Simulation summary

- AlN (aluminum nitride), zirconium–vacancy defect pair (Zr_Al–Va_Al), at the lowest point of the migration energy curve: DFT (r2SCAN) (remark: a rival form or path lies close; not checked against measurements) charge-state -2 relaxation volume, Fermi level pinned to the valence band edge 10.7 Å^3, ΔV_rel (q = -2, E_F = E_C) -2.8 Å^3
- Si (silicon), manganese interstitial, most stable geometry for each charge state: DFT (r2SCAN) charge-state +2 relaxation volume, Fermi level pinned to the valence band edge 9.0 Å^3, ΔV_rel (q = +2, E_F = E_C) 3.3 Å^3, dE_f/dε_∥ ((001) biaxial strain, tension positive, charge state +2, E_F = E_VBM) -69 meV/%, linear coefficient of E_f(ε) for uniaxial stress in the [110] direction, ε > 0 in tension, charge state +2, ε_F at the VBM -32 meV/%